non-crystalline InGaZnO4, O atom (bonded to 1 In and 2 Zn; 3.42 Å from the defect) at an O vacancy (charge 0; the missing O was bonded to 1 In, 1 Ga and 2 Zn; nearest metals Ga at 1.5 Å, Zn at 1.7 Å, In at 2.3 Å, Zn at 2.6 Å and Zn at 3.3 Å) by HSE06 on r2SCAN geometries (remark: such values missed their lab check; a learned potential made the glass) -> C_Q (e²qQ/h) of ¹⁷O 5.98 MHz
amorphous SiO2 with 4.1 OH per nm², reaction O-[C3H9Si]* + CoCp2 → O-Co(C5H5)* + [C3H9Si]C5H5 (CoCp2 = bis(cyclopentadienyl)cobalt) at a full inhibitor layer of (dimethylamino)trimethylsilane (bound by SiMe3(NMe2) + H* → SiC3H9* + C2H7N; 2.8 per nm²), less one molecule per cell,, 1.45 nm² cell, gas at 10 Pa by transition-state theory on r2SCAN+rVV10 (remark: not checked against measurements; a structure isn't fully relaxed; from a constrained structure, not a true saddle; one patch of a glass that a learned potential made; the final products' energy is unknown; the slab has a lower form; with estimated vibrations) -> log10 of net reaction events per site per second at 150 °C, disregarding competing reactions -31.8, log10 of net reaction events per site per second at 250 °C, disregarding competing reactions -26.0, log10 of net reaction events per site per second at 350 °C, disregarding competing reactions -22.0